First-principles data

| Formula | Symmetry | Case | Functional | Magnetization M [μB per atom] | lab value |
|---|---|---|---|---|---|
| Heusler MnPd₂Ge | - | - | r2SCAN+rVV10 | 1.07 | saturation moment per atom 0.8 μB |
| CuCrO2 | Cmcm | at 1.5 GPa | DFT-LDA | 0.00 | - |
| tetragonal Rb₂MnI₄ | No. 139 | biaxially strained by -0.75% in the (001) plane | hybrid DFT (HSE06) | 0.00 | - |
| monoclinic Gd₂La₂O₃N | No. 6 | - | DFT (r2SCAN) | 1.72 | - |
| trigonal MgPd₃Co₂ | No. 164 | - | DFT (r2SCAN) | 0.74 | - |
| tetragonal MnN | - | uniaxial [110] strain of +1.5% | DFT (PBEsol) | 0.00 | - |
| Er2BiTe | R-3m | - | hybrid DFT (HSE06) | 1.51 | - |
| monoclinic MnFeAs₄ | No. 10 | - | rVV10 | 0.17 | - |